Simulation summary

Formula, Case, Theory, Remark, Quadrupolar coupling C_Q(²H) [MHz], Electric-field-gradient (EFG) asymmetry η
amorphous-phase InGaZnO4, "H atom (neighbours Ga at 1.57 Å (which has 3 O); nearest O at 2.62 and 2.77 Å) at an O vacancy holding one H (charge +1; as H on metal; the missing O was bonded to 1 In, 1 Ga and 2 Zn; nearest metals Ga at 1.9 Å, In at 2.3 Å, Zn at 2.6 Å, Zn at 3.1 Å and In at 3.6 Å)", DFT (r2SCAN), "such values missed their lab check, which had only other elements; a learned potential made the glass; includes a lasting rearrangement of the glass", 0.073, 0.13